Computed values

| Formula | System | Method | Remark | Result |
|---|---|---|---|---|
| Mo (110), bare | reaction HfCp(NMe2)3 → Hf(C5H5)(NMe2)2* + NMe2* (HfCp(NMe2)3 = (cyclopentadienyl)tris(dimethylamido)hafnium), 10 Pa gas pressure, 1.12 nm² cell | transition-state theory on r²SCAN+rVV10 | this method missed its lab check on sticking probabilities; crowded by its periodic images; with estimated vibrations | log10 of the site-normalised net rate (s⁻¹) at 150 °C, parallel reactions not considered 4.1; log10 of the site-normalised net rate (s⁻¹) at 250 °C, parallel reactions not considered 4.1; log10 of the site-normalised net rate (s⁻¹) at 350 °C, parallel reactions not considered 3.9; log10 of the site-normalised net rate (s⁻¹) at 450 °C, parallel reactions not considered 3.6 |
| β-Si3N4(0001) surface terminated with 6.0 OH nm⁻² and 6.0 NH nm⁻² | reaction O-H* + HfCl4 → O-HfCl3* + HCl, 10 Pa gas pressure, 1.50 nm² cell | transition-state theory on ωB97M-V//r²SCAN+rVV10 | r2SCAN+rVV10 missed its lab check on sticking probabilities; a lower path may exist; includes a surface proton's move; the slab has a lower form | Arrhenius Ea of the reaction from the adsorbed state at 250 °C 1.59 eV; lg(k/s⁻¹) for the reaction starting from the adsorbed state, 250 °C -3.0 |
| trimethylsilylated α-cristobalite SiO2(101) (2.4 OSiMe3/nm², 2.4 OH/nm²) | Cl atom (bonded to B; one of 3 alike) of intact adsorbed BCl3, adsorbed at a surface density of 0.61 × 10¹⁴ per cm² | r²SCAN ΔSCF on r²SCAN+rVV10 geometries | its lab check passed, but had no case like this; one of several forms of this termination; at best metastable, as a reacted form is lower | Cl 2p3/2 XPS binding energy referred to the vacuum level of the surface before adsorption and calibrated to a single measured peak 204.29 eV |
| amorphous HfO2 with 6.7 OH per nm² | reaction [I]* + Hf(NMe2)4 → NMe2* + [I]Hf(NMe2)3 (Hf(NMe2)4 = tetrakis(dimethylamido)hafnium) at a full inhibitor layer of iodoethane (bound by EtI → C2H5* + I*; 1.7 per nm²), less one molecule per cell,, 1.19 nm² cell | optB88-vdW//r²SCAN+rVV10 | not checked against measurements; from a constrained structure, not a true saddle; one patch of a glass that a learned potential made; the constraint may raise the top | energy of the transition state with respect to the separated reactants -0.40 eV; Ea from the adsorbed state 1.22 eV |
| non-crystalline InGaZnO4 | Zn atom (bonded to 4 O; 2.88 Å from the defect) at interstitial H (charge -1; as H on metal; nearest metals Ga at 1.6 Å, Zn at 1.8 Å, Zn at 2.9 Å, Zn at 3.2 Å and Zn at 3.3 Å) | DFT-r2SCAN | such values missed their lab check; a learned potential made the glass; the structure isn't a minimum in HSE06; usually not the lowest form at this charge | ⁶⁷Zn quadrupole coupling C_Q (eQV_zz/h) -31.9 MHz; η (EFG) 0.74 |
| Os on Pt(111) in pseudomorphic registry | - | RPBE | the same calculation in r2SCAN+rVV10 missed its lab check on wetting | layer 1 addition energy per atom, relative to the equilibrium bulk metal (negative: wets) 0.97 eV; ΔE per atom for adding monolayer 2 from unstrained bulk metal -0.23 eV; ΔE per atom for adding monolayer 3 from unstrained bulk metal 0.00 eV; γ(1 ML/substrate) − γ(bare substrate), with μ_metal = E_bulk 2.25 J m-2; Eb(1 ML) = (E_slab + N E_atom − EML/slab)/N 6.63 eV; ΔE_bury per atom (first ML beneath one substrate layer) -0.69 eV |
| bromine-covered silicon (001) 2×1 surface | reaction H(g) + Br* → HBr(g) (abstraction by a radical) at a surface Si atom, surface cell area 2.36 nm² | rev-vdW-DF2//r²SCAN+rVV10 | not checked against measurements | precursor-state adsorption energy before reaction (negative = bound) -0.09 eV; reaction energy from separated reactants to separated products -0.50 eV; ΔE_rxn from the separated reactants to the adsorbed products, prior to desorption -0.78 eV; desorption energy of the gas-phase product 0.28 eV |
| Ru(0001)-(2×2) with 0.25 ML of O in hcp sites | surface Ru atom (bonded to 9 Ru, and to N of the adsorbate; 1.2 Å below the adsorbate-free surface's top heavy atom; one of 2 alike) beside intact adsorbed 1,3-dimethylimidazol-2-ylidene, adsorbed at a surface density of 0.99 × 10¹⁴ per cm² | r²SCAN on r²SCAN+rVV10 geometries | a bond of the surface opens | ground-state Bader charge of Ru 0.13 e; Bader charge on core-ionised Ru, counting the hole's positive charge -0.17 e |
| splitting by H3PO4, with water as the solvent, of the Si–O bond in the SiH(SiH3)2-OH cluster used to model silicon | 3 additional explicit water molecules, 1 M etchant, direct pathway without adduct formation | r²SCAN-D4/SMD//B3LYP-D4 | this method missed its lab check | free energy of activation ΔG_act (25 °C, max. rise from reactants or any prior minimum) 57.2 kJ/mol; log10 of the reaction rate per bond in 1/s from the Eyring equation at 25 °C with 1 M etchant 2.8 |
| reaction HCl* + O* → OH* + Cl* on Sc/Si-terminated ScSi(010) (axes c < a < b) | - | harmonic transition-state theory on optB88-vdW//rev-vdW-DF2 | the same calculation in rev-vdW-DF2 missed its lab check on barriers; the program warned about an electronic state; only an estimate, as no saddle converged; a reactant or product has no intact minimum | log10 of the reverse rate constant in s⁻¹ at 300 °C, per site at unit coverages -7.7 |
| corundum (aluminium oxide) | sulfur atom occupying an oxygen lattice site (SO), total magnetization (μB): 1 for q = +3, 0 for q = +2, metastable minimum for q = +2 | DFT-r2SCAN | it has rearranged away from the named sites; one charge is never the lowest (negative U); one vibration describes it poorly; such barriers missed their lab check, and real ones can be far lower | Marcus barrier height for electron trapping at the defect with charge +3 1.91 eV; classical activation energy for hole capture at charge +2, from the CC diagram 0.10 eV; Marcus hole-capture barrier, q = +2 0.14 eV |